| formula | case | method | remark | log10(k_1/s⁻¹), forward step, T = 200 °C | log10(k_1/s⁻¹), forward step, T = 300 °C | log10(k_1/s⁻¹), forward step, T = 400 °C | 300 °C reverse rate constant per site at unit coverages, log10(k/s⁻¹) |
|---|---|---|---|---|---|---|---|
| reaction Al(Me-amd)(C2H5)* → Al(Me-amd)* + C2H5* on Al/Cu-terminated θ-CuAl2(101) | Me-amd: N,N'-dimethylacetamidinate | harmonic transition-state theory on optB88-vdW//rev-vdW-DF2 | the same calculation in rev-vdW-DF2 missed its lab check on barriers | 5.7 | 7.0 | 7.9 | 9.7 |
| decomposition of adsorbed CHCHC to adsorbed CHC and adsorbed CH on Ir(211) with 5.5 preadsorbed O atoms per nm² | 1.09 nm² cell | harmonic transition-state theory on r2SCAN+rVV10//rev-vdW-DF2 | the same calculation in rev-vdW-DF2 missed its lab check on clean surfaces' barriers | -1.3 | 1.2 | 3.0 | -1.9 |
| the reaction SiF2N(CH3)2* → SiFN(CH3)2* + F* on Ni/Si-terminated NiSi(010) (axes b < a < c) | - | harmonic transition-state theory on RPBE//rev-vdW-DF2 | - | 7.0 | 8.0 | 8.7 | 3.2 |
| CH3OH* → CH3O* + H* step on Mo(110) with a PhCH3 precoverage of 1.1 nm⁻² | 1.75 nm² cell | harmonic transition-state theory on r2SCAN+rVV10//rev-vdW-DF2 | the same calculation in rev-vdW-DF2 missed its lab check on clean surfaces' barriers | 11.7 | 11.8 | 12.0 | -3.5 |